Computed values

Compound	Theory	Remark	Result
pseudomorphic Zn on Al(110)	PBEsol	the same calculation in r2SCAN+rVV10 missed its lab check on wetting	energy per atom to add monolayer 1 from the unstrained bulk metal (negative if it wets) -0.11 eV; energy per atom to add monolayer 2 from the unstrained bulk metal 0.11 eV; change in surface energy from the first monolayer, against the bulk metal -0.16 J/m²; binding energy per atom of the first monolayer against free atoms (positive if bound) 1.69 eV; energy per atom to bury the first monolayer under the substrate's top layer 0.16 eV
W grown pseudomorphically on Mo(100)	PBEsol	the same calculation in r2SCAN+rVV10 missed its lab check on wetting	energy per atom to add monolayer 1 from the unstrained bulk metal (negative if it wets) 0.40 eV; energy per atom to add monolayer 2 from the unstrained bulk metal 0.06 eV; energy per atom to add monolayer 3 from the unstrained bulk metal -0.02 eV; change in surface energy from the first monolayer, against the bulk metal 0.66 J/m²; binding energy per atom of the first monolayer against free atoms (positive if bound) 8.74 eV; energy per atom to bury the first monolayer under the substrate's top layer -0.44 eV
pseudomorphic Nb on single-layer WS2	rev-vdW-DF2	the same calculation in r2SCAN+rVV10 missed its lab check on wetting	energy per atom to add monolayer 1 from the unstrained bulk metal (negative if it wets) 1.90 eV; energy per atom to add monolayer 2 from the unstrained bulk metal -0.09 eV; energy per atom to add monolayer 3 from the unstrained bulk metal 0.03 eV; change in surface energy from the first monolayer, against the bulk metal 3.50 J/m²
Ag grown pseudomorphically on Al(110)	RPBE	the same calculation in r2SCAN+rVV10 missed its lab check on wetting	energy per atom to add monolayer 1 from the unstrained bulk metal (negative if it wets) -0.27 eV; energy per atom to add monolayer 2 from the unstrained bulk metal 0.08 eV; energy per atom to add monolayer 3 from the unstrained bulk metal 0.01 eV; change in surface energy from the first monolayer, against the bulk metal -0.37 J/m²; binding energy per atom of the first monolayer against free atoms (positive if bound) 2.28 eV; energy per atom to bury the first monolayer under the substrate's top layer 0.25 eV
pseudomorphic Pt on bare TiN(111), ending in Ti	rev-vdW-DF2	the same calculation in r2SCAN+rVV10 missed its lab check on wetting; the slab's magnetism may be an artefact	energy per atom to add monolayer 1 from the unstrained bulk metal (negative if it wets) -1.38 eV; energy per atom to add monolayer 2 from the unstrained bulk metal 0.45 eV; energy per atom to add monolayer 3 from the unstrained bulk metal 0.28 eV; change in surface energy from the first monolayer, against the bulk metal -2.85 J/m²
pseudomorphic Ni on Ir(110)	rev-vdW-DF2	the same calculation in r2SCAN+rVV10 missed its lab check on wetting	energy per atom to add monolayer 1 from the unstrained bulk metal (negative if it wets) -0.41 eV; energy per atom to add monolayer 2 from the unstrained bulk metal 0.17 eV; change in surface energy from the first monolayer, against the bulk metal -0.62 J/m²; energy per atom to bury the first monolayer under the substrate's top layer 0.64 eV
Zr grown pseudomorphically on Mo(100)	rev-vdW-DF2	the same calculation in r2SCAN+rVV10 missed its lab check on wetting	energy per atom to add monolayer 1 from the unstrained bulk metal (negative if it wets) -1.22 eV; energy per atom to add monolayer 2 from the unstrained bulk metal 0.09 eV; energy per atom to add monolayer 3 from the unstrained bulk metal 0.01 eV; change in surface energy from the first monolayer, against the bulk metal -1.97 J/m²; binding energy per atom of the first monolayer against free atoms (positive if bound) 7.57 eV; energy per atom to bury the first monolayer under the substrate's top layer 1.56 eV
Al grown pseudomorphically on Ir(111)	PBEsol	the same calculation in r2SCAN+rVV10 missed its lab check on wetting	energy per atom to add monolayer 1 from the unstrained bulk metal (negative if it wets) -0.99 eV; energy per atom to add monolayer 2 from the unstrained bulk metal -0.19 eV; energy per atom to add monolayer 3 from the unstrained bulk metal 0.12 eV; change in surface energy from the first monolayer, against the bulk metal -2.50 J/m²; binding energy per atom of the first monolayer against free atoms (positive if bound) 4.80 eV; energy per atom to bury the first monolayer under the substrate's top layer -0.64 eV
Os grown pseudomorphically on Rh(111)	rev-vdW-DF2	the same calculation in r2SCAN+rVV10 missed its lab check on wetting	energy per atom to add monolayer 1 from the unstrained bulk metal (negative if it wets) 0.42 eV; energy per atom to add monolayer 2 from the unstrained bulk metal -0.07 eV; energy per atom to add monolayer 3 from the unstrained bulk metal 0.03 eV; change in surface energy from the first monolayer, against the bulk metal 1.08 J/m²; binding energy per atom of the first monolayer against free atoms (positive if bound) 8.29 eV; energy per atom to bury the first monolayer under the substrate's top layer -0.40 eV
Ir grown pseudomorphically on Zr(0001)	r²SCAN+rVV10	this method missed its lab check on wetting; the slab's magnetism may be an artefact	energy per atom to add monolayer 1 from the unstrained bulk metal (negative if it wets) -0.18 eV; energy per atom to add monolayer 2 from the unstrained bulk metal 1.94 eV; energy per atom to add monolayer 3 from the unstrained bulk metal 0.70 eV; change in surface energy from the first monolayer, against the bulk metal -0.31 J/m²; binding energy per atom of the first monolayer against free atoms (positive if bound) 7.75 eV; energy per atom to bury the first monolayer under the substrate's top layer -0.64 eV
coherently strained Ti film on bare TiN(100)	PBEsol	the same calculation in r2SCAN+rVV10 missed its lab check on wetting	energy per atom to add monolayer 1 from the unstrained bulk metal (negative if it wets) 0.15 eV; energy per atom to add monolayer 2 from the unstrained bulk metal -0.21 eV; energy per atom to add monolayer 3 from the unstrained bulk metal 0.11 eV; change in surface energy from the first monolayer, against the bulk metal 0.27 J/m²; binding energy per atom of the first monolayer against free atoms (positive if bound) 5.68 eV
Co grown pseudomorphically on Ni(111)	RPBE	the same calculation in r2SCAN+rVV10 missed its lab check on wetting; the program warned about an electronic state	energy per atom to add monolayer 1 from the unstrained bulk metal (negative if it wets) 0.10 eV; energy per atom to add monolayer 2 from the unstrained bulk metal -0.08 eV; energy per atom to add monolayer 3 from the unstrained bulk metal 0.04 eV; change in surface energy from the first monolayer, against the bulk metal 0.31 J/m²; binding energy per atom of the first monolayer against free atoms (positive if bound) 4.25 eV
osmium film strained to the in-plane lattice constant of bare, tantalum-terminated θ-TaN(0001)	r²SCAN+rVV10	this method missed its lab check on wetting; the slab's magnetism may be an artefact	energy per atom to add monolayer 1 from the unstrained bulk metal (negative if it wets) -0.03 eV; energy per atom to add monolayer 2 from the unstrained bulk metal 0.66 eV; energy per atom to add monolayer 3 from the unstrained bulk metal 0.26 eV; change in surface energy from the first monolayer, against the bulk metal -0.07 J/m²; binding energy per atom of the first monolayer against free atoms (positive if bound) 8.60 eV
Au grown pseudomorphically on Al(100)	r²SCAN+rVV10	this method missed its lab check on wetting	energy per atom to add monolayer 1 from the unstrained bulk metal (negative if it wets) -0.41 eV; energy per atom to add monolayer 2 from the unstrained bulk metal 0.14 eV; energy per atom to add monolayer 3 from the unstrained bulk metal 0.01 eV; change in surface energy from the first monolayer, against the bulk metal -0.83 J/m²; binding energy per atom of the first monolayer against free atoms (positive if bound) 4.23 eV; energy per atom to bury the first monolayer under the substrate's top layer 0.09 eV
Ta grown pseudomorphically on Au(110)	PBEsol	the same calculation in r2SCAN+rVV10 missed its lab check on wetting	energy per atom to add monolayer 1 from the unstrained bulk metal (negative if it wets) 1.32 eV; energy per atom to add monolayer 2 from the unstrained bulk metal 0.04 eV; energy per atom to add monolayer 3 from the unstrained bulk metal 0.09 eV; change in surface energy from the first monolayer, against the bulk metal 1.79 J/m²; binding energy per atom of the first monolayer against free atoms (positive if bound) 7.61 eV; energy per atom to bury the first monolayer under the substrate's top layer -1.28 eV
Zn grown pseudomorphically on Nb(100)	rev-vdW-DF2	the same calculation in r2SCAN+rVV10 missed its lab check on wetting	energy per atom to add monolayer 1 from the unstrained bulk metal (negative if it wets) -0.80 eV; energy per atom to add monolayer 2 from the unstrained bulk metal -0.04 eV; energy per atom to add monolayer 3 from the unstrained bulk metal -0.02 eV; change in surface energy from the first monolayer, against the bulk metal -1.19 J/m²; binding energy per atom of the first monolayer against free atoms (positive if bound) 1.91 eV; energy per atom to bury the first monolayer under the substrate's top layer 1.25 eV
pseudomorphic Ta on bare ZrN(100)	PBEsol	the same calculation in r2SCAN+rVV10 missed its lab check on wetting	energy per atom to add monolayer 1 from the unstrained bulk metal (negative if it wets) 1.44 eV; energy per atom to add monolayer 2 from the unstrained bulk metal -0.43 eV; energy per atom to add monolayer 3 from the unstrained bulk metal -0.32 eV; change in surface energy from the first monolayer, against the bulk metal 2.20 J/m²; binding energy per atom of the first monolayer against free atoms (positive if bound) 7.49 eV
Rh grown pseudomorphically on Pd(100)	rev-vdW-DF2	the same calculation in r2SCAN+rVV10 missed its lab check on wetting	energy per atom to add monolayer 1 from the unstrained bulk metal (negative if it wets) 0.59 eV; energy per atom to add monolayer 2 from the unstrained bulk metal -0.08 eV; energy per atom to add monolayer 3 from the unstrained bulk metal -0.01 eV; change in surface energy from the first monolayer, against the bulk metal 1.24 J/m²; binding energy per atom of the first monolayer against free atoms (positive if bound) 5.52 eV; energy per atom to bury the first monolayer under the substrate's top layer -0.40 eV
Ti grown pseudomorphically on Rh(111)	RPBE	the same calculation in r2SCAN+rVV10 missed its lab check on wetting	energy per atom to add monolayer 1 from the unstrained bulk metal (negative if it wets) -0.27 eV; energy per atom to add monolayer 2 from the unstrained bulk metal 0.10 eV; energy per atom to add monolayer 3 from the unstrained bulk metal 0.20 eV; change in surface energy from the first monolayer, against the bulk metal -0.67 J/m²; binding energy per atom of the first monolayer against free atoms (positive if bound) 5.08 eV; energy per atom to bury the first monolayer under the substrate's top layer -1.04 eV
Os grown pseudomorphically on Pt(110)	r²SCAN+rVV10	this method missed its lab check on wetting; the slab's magnetism may be an artefact	energy per atom to add monolayer 1 from the unstrained bulk metal (negative if it wets) 1.24 eV; change in surface energy from the first monolayer, against the bulk metal 1.83 J/m²; binding energy per atom of the first monolayer against free atoms (positive if bound) 7.32 eV; energy per atom to bury the first monolayer under the substrate's top layer -0.66 eV
pseudomorphic Ag on Nb(110)	rev-vdW-DF2	the same calculation in r2SCAN+rVV10 missed its lab check on wetting	energy per atom to add monolayer 1 from the unstrained bulk metal (negative if it wets) -0.39 eV; energy per atom to add monolayer 2 from the unstrained bulk metal -0.07 eV; energy per atom to add monolayer 3 from the unstrained bulk metal 0.05 eV; change in surface energy from the first monolayer, against the bulk metal -0.82 J/m²; binding energy per atom of the first monolayer against free atoms (positive if bound) 3.16 eV; energy per atom to bury the first monolayer under the substrate's top layer 1.14 eV
coherently strained Mg film on bare ZrN(100)	rev-vdW-DF2	the same calculation in r2SCAN+rVV10 missed its lab check on wetting	energy per atom to add monolayer 1 from the unstrained bulk metal (negative if it wets) -0.14 eV; energy per atom to add monolayer 2 from the unstrained bulk metal 0.02 eV; energy per atom to add monolayer 3 from the unstrained bulk metal 0.03 eV; change in surface energy from the first monolayer, against the bulk metal -0.22 J/m²; binding energy per atom of the first monolayer against free atoms (positive if bound) 1.52 eV
pseudomorphic Os on bare TiC(100)	rev-vdW-DF2	the same calculation in r2SCAN+rVV10 missed its lab check on wetting	energy per atom to add monolayer 1 from the unstrained bulk metal (negative if it wets) 1.69 eV; energy per atom to add monolayer 2 from the unstrained bulk metal -0.15 eV; energy per atom to add monolayer 3 from the unstrained bulk metal 1.02 eV; change in surface energy from the first monolayer, against the bulk metal 2.90 J/m²; binding energy per atom of the first monolayer against free atoms (positive if bound) 7.02 eV
Nb grown pseudomorphically on Ru(0001)	RPBE	the same calculation in r2SCAN+rVV10 missed its lab check on wetting	energy per atom to add monolayer 1 from the unstrained bulk metal (negative if it wets) 0.17 eV; energy per atom to add monolayer 2 from the unstrained bulk metal 0.28 eV; energy per atom to add monolayer 3 from the unstrained bulk metal 0.38 eV; change in surface energy from the first monolayer, against the bulk metal 0.42 J/m²; binding energy per atom of the first monolayer against free atoms (positive if bound) 6.22 eV; energy per atom to bury the first monolayer under the substrate's top layer -0.08 eV